## gas-phase dissociation Mg(NH2)(OiPr) → Mg(NH2) + OiPr
CCSD(T)//ωB97X-D3(BJ) results
remark: not checked against measurements
dissociation energy at 0 K: 4.31 eV

## the gas-phase dissociation InCl(NH2)2 → In(NH2)2 + Cl
PBE0-D3(BJ)//ωB97X-D3(BJ) results
remark: not checked against measurements
dissociation energy at 0 K: 3.98 eV

## the gas-phase dissociation TiH3(SH) → TiH3 + SH
B2GP-PLYP-D3(BJ)//ωB97X-D3(BJ) results
remark: not checked against measurements
dissociation energy at 0 K: 3.32 eV

## gas-phase dissociation SiF(NMe2)2 → SiF(NMe2) + NMe2
B2GP-PLYP-D3(BJ)//ωB97X-D3(BJ) results
remark: not checked against measurements
dissociation energy at 0 K: 1.91 eV

## gas-phase dissociation GaMe2(OPh) → GaMe(OPh) + CH3
B2GP-PLYP-D3(BJ)//ωB97X-D3(BJ) results
remark: not checked against measurements
dissociation energy at 0 K: 3.18 eV

## the gas-phase dissociation CrS → Cr + S
B2GP-PLYP-D3(BJ)//ωB97X-D3(BJ) results
remark: not checked against measurements
dissociation energy at 0 K: 2.96 eV

## gas-phase dissociation Mo(NtBu)Cl2 → Mo(NtBu)Cl + Cl
B2GP-PLYP-D3(BJ)//ωB97X-D3(BJ) results
remark: not checked against measurements
dissociation energy at 0 K: 4.30 eV

## Co(SiH3)(CO)2 + CO dissociation channel of the isolated Co(SiH3)(CO)3 molecule
B2GP-PLYP-D3(BJ)//ωB97X-D3(BJ) results
remark: not checked against measurements; the double hybrid and the other functionals disagree; a ground state's spin is unsure
dissociation energy at 0 K: 3.43 eV

## the gas-phase dissociation Zn(OH) → Zn + OH
PBE0-D3(BJ)//ωB97X-D3(BJ) results
remark: not checked against measurements
dissociation energy at 0 K: 1.77 eV

## the gas-phase dissociation IrCl(CO)2 → Ir(CO)2 + Cl
r²SCAN-D4//ωB97X-D3(BJ) results
remark: not checked against measurements; includes a large, rough spin-orbit shift
dissociation energy at 0 K: 4.18 eV

## splitting of a free GeF2(NH2)2 molecule into neutral GeF(NH2)2 and F fragments
B2GP-PLYP-D3(BJ)//ωB97X-D3(BJ) results
remark: not checked against measurements
dissociation energy at 0 K: 5.57 eV

## gas-phase dissociation SiMe2Et → SiMe2 + C2H5
B2GP-PLYP-D3(BJ)//ωB97X-D3(BJ) results
remark: not checked against measurements
dissociation energy at 0 K: 2.52 eV

## gas-phase dissociation Si2H5(NiPr2) → SiH3SiH2N(CH(CH3)2)CHCH3 + CH3, parent molecule: (diisopropylamino)disilane
r²SCAN-D4//ωB97X-D3(BJ) results
remark: not checked against measurements
dissociation energy at 0 K: 3.01 eV

## gas-phase dissociation Ge(OH)(dmamp) → Ge(OH) + dmamp, dmamp: 1-dimethylamino-2-methyl-2-propoxo
r²SCAN-D4//ωB97X-D3(BJ) results
remark: not checked against measurements
dissociation energy at 0 K: 4.17 eV

## gas-phase dissociation PEt3 → PEt2 + C2H5
PBE0-D3(BJ)//ωB97X-D3(BJ) results
remark: not checked against measurements
dissociation energy at 0 K: 2.88 eV

## gas-phase dissociation 2-C4F8 → CF3CFCCF3 + F, parent molecule: (E)-octafluoro-2-butene
PBE0-D3(BJ)//ωB97X-D3(BJ) results
remark: not checked against measurements
dissociation energy at 0 K: 4.96 eV